DFT results

Q: What does ωB97M-V//r²SCAN+rVV10 give for atomic N adsorbed on amorphous SiO2 with 2.1 OSiMe3 and 2.1 OH per nm² (coverage 0.69 per nm², reacted: CH3N (with CH3 from the surface, on Si)) (remark: not checked against measurements; one small patch, and a learned potential made the glass; the surface is metastable, as it has a lower form; other products may be lower)?
A: The E_ads for reactive adsorption from the gas phase (negative if exothermic) is -3.18 eV.